Compound & System & Method & Remark & Result \\
\hline
hexagonal La$_2$O$_3$ with a bare (0001) surface & surface O atom (bonded to 3 La, and to Ru of the adsorbate; 0.1 Å above the adsorbate-free surface's top heavy atom) beside intact adsorbed RuO4, adsorbed at an areal density of 0.83/nm² & HSE06 ΔSCF on r²SCAN+rVV10 geometries & its lab check passed, but had no case like this; the substrate's O line converged slowly; a little less sure, as it converged slowly & XPS chemical shift of O 1s from the substrate component 0.48 eV \\
RhO(CH$_2$CHCH$_2$)(a) → RhO(a) + CH$_2$CHCH$_2$(a) on the rhodium (100) surface & - & r²SCAN+rVV10//rev-vdW-DF2 & the same calculation in rev-vdW-DF2 missed its lab check & barrier height from the adsorbed reactant to the transition state 0.34 eV \\
amorphous In-Zn-O with In:Zn = 5:1 & nearest metal to an H on metal at an O vacancy holding one H (charge +1) & r²SCAN ΔSCF & not checked against measurements; a learned potential made the glass; some sites include a lasting rearrangement of the glass & site-to-site variation (1σ) in the In 3d core-level shift across the 14 sites where the atom in question is In 0.23 eV; site-to-site variation (1σ) in the Zn 2p core-level shift across the 7 sites where the atom in question is Zn 0.08 eV \\
the aqueous equilibrium [Cu(H2O)6]²⁺ + C7H6N2 ⇌ [Cu(C7H6N2)(H2O)5]²⁺ + H2O & ligand, in any protonation state: benzimidazole & ωB97M-V/C-PCM//B3LYP-D4 with no outer waters & the same calculation in ωB97M-V/SMD missed its lab check & common logarithm of the equilibrium binding constant at 25 °C 5.5 \\